Simulation summary

compound  symmetry  theory  E_f [eV/atom]
B2 N3 Sc1  C2/m  SevenNet-0 (machine-learned potential)  -1.2